Computed values

| Crystal | Space group | System | Functional | Result |
|---|---|---|---|---|
| MgTeO4 | #14 | - | HSE06+D3 | calculated band gap 3.6 eV |
| Mn23B6 | #225 | - | DFT-r2SCAN | B0 104 GPa |
| LiTlTi4(PO4)6 | #148 | gap: HSE06, wavelength: 589, thickness: 500 | r²SCAN with independent particles and HSE06's gap, at long wavelengths | static refractive index in the independent-particle approximation 1.88; static birefringence Δn (IPA) 0.037 |
| K16Si8PoSe7S16 | #8 | - | r²SCAN+rVV10 | E_f -1.2 eV per atom |